| Crystal | System | Functional | Remark | Result |
|---|---|---|---|---|
| hydroxylated monoclinic HfO$_2$ (001) facet with 7.6 μ-OH groups per nm² | Hf atom (in C2H6HfN; bonded to N, and to 4 O of the surface) of the adsorbed product of the step O-H* + (O)2Hf(NMe2)2* → (O)3Hf(NMe2)* + HNMe2 (earlier: Hf(NMe2)4 binds at O-H and loses NMe2 as HNMe2, then the grafted group loses NMe2 as HNMe2 to another O-H), adsorbate coverage of 0.95 per nm² | HSE06 ΔSCF on r2SCAN+rVV10 geometries | its lab check passed, but had no case like this; its calibration, in a metal, may not carry over; the product may have lower forms; less sure for a transition metal in a compound | Hf 4f7/2 binding energy (referenced to the vacuum level of the adsorbate-free surface, calibrated to one measured line) 20.42 eV |
| normal-density SiO$_2$ continuous random network generated by bond switching | one NO molecule, at one cell's bottleneck, in a ring of 9 Si and 9 O atoms, centred 2.1 Å from the nearest atom of the undisturbed glass, closest contact N to O 2.42 Å | r2SCAN+rVV10 | the glass is a bond-switching model; the search can miss sites where the gas takes an electron or reacts | diffusion jump length λ 6.2 Å; maximum displacement of any glass atom between the initial and final states of the hop 0.0 Å; activation energy for that single hop out of the shallower well (coarser computational settings) 0.97 eV; hopping barrier for that one jump from its deeper minimum, using coarser settings 0.99 eV |